Calculated properties

Task: estimate the r²SCAN+rVV10 result for Sn₂Te₃(112) surface in P4/nmm, no. 129.
Answer: surface formation energy 0.38 J/m^2

Task: estimate the r2SCAN meta-GGA result for Sc₄MgAg₃ in Pmmm, no. 47.
Answer: K0 77 GPa

Q: What does Ziman's formula (on r²SCAN's electron-phonon coupling, with PBEsol's spin-orbit correction) give for HfZrTi₂P₂ in I4mm, no. 107?
A: The phonon-limited (1/ρ)(dρ/dT) at T = 300 K is 0.401 % per K.

Q: What does Eliashberg theory (on r²SCAN's linear response, with PBEsol's spin-orbit correction) give for Zr6NiBi2 in P-62m?
A: The λ × mean-squared phonon energy from r2SCAN (SOC correction included, if any) is 123 meV² and the ω_log (r2SCAN, with any SOC correction) is 14.1 meV.